Calculations on Ge on N's site in free-standing monolayer h-BN with HSE06 yield an equilibrium charge state at midgap of 0.00 e, a largest stable q (signed) of 1 e and a minimum stable charge state of -1 e.
With HSE06, we obtain for C on S's site beside a vacancy of S in the same plane in free-standing monolayer 2H-WS2 an equilibrium charge state at midgap of 0.00 e, a largest stable q (signed) of 0.00 e and a minimum stable charge state of -1 e.
With r2SCAN+rVV10, we obtain for O_Se in free-standing monolayer InSe an equilibrium charge state at midgap of 0.00 e.
Calculations on complex of Ti_Mo and a nearby H adatom in unsupported monolayer 2H-MoS₂ with rev-vdW-DF2 yield an equilibrium charge state at midgap of -1 e.
With r2SCAN+rVV10, we obtain for Mo-site In in free-standing 2H-MoSe₂ single layer an equilibrium charge state at midgap of 0.00 e.
Calculations on free-standing 2H-MoTe₂ monolayer with an adsorbed Al atom with r2SCAN+rVV10 yield an equilibrium charge state at midgap of 1 e.
With dielectric-dependent range-separated hybrid r2SCAN, we obtain for iridium atom replacing platinum in a free-standing 1T-PtSe₂ monolayer an equilibrium charge state at midgap of -1 e, a largest stable q (signed) of 1 e and a minimum stable charge state of -1 e.
With rev-vdW-DF2, we obtain for O_Se in free-standing monolayer GaSe an equilibrium charge state at midgap of 0.00 e.
Calculations on an adatom of Au on free-standing monolayer 1T-SnS2 with HSE06 (remark: a charge is only barely stable) yield an equilibrium charge state at midgap of 1 e, a largest stable q (signed) of 1 e and a minimum stable charge state of -1 e.
Calculations on carbon interstitial embedded in the layer of an unsupported 2H-WSe₂ monolayer with rev-vdW-DF2 yield an equilibrium charge state at midgap of 0.00 e.
With dielectric-dependent range-separated hybrid r2SCAN, we obtain for free-standing single layer of 1T-HfS₂ with one adsorbed copper atom an equilibrium charge state at midgap of 1 e, a largest stable q (signed) of 1 e and a minimum stable charge state of 0.00 e.
Calculations on Cl-for-S substitution in suspended single-layer penta-PdS₂ with rev-vdW-DF2 yield an equilibrium charge state at midgap of 0.00 e.